{"compound": "InBiV2O8", "space_group": "I-4m2, No. 119", "method": "r²SCAN+D3(BJ)-ATM", "remark": "doubtful: the cell and its end members may not have kept one structure", "ΔH_mix relative to BiVO4 (I41/amd) and InVO4 (I41/amd) [meV atom⁻¹]": 28.54}